Simulation summary

Calculations on Ni substituting for Sc at the coincidence interface of Al3Sc(111) with Ti(0001) (one solute atom per 0.87 nm², matched at 1:4 surface cells, rotated by 0°, Ti strained by -1.6% and -1.6%) with r2SCAN meta-GGA (remark: not checked against measurements; an idealized interface, with no sites tried inside the Ti; the conductor would break within itself first) yield a free-surface segregation energy from a substitutional site in bulk Al$_{3}$Sc, solute on the Ti fracture surface (negative if bound) of 0.86 eV.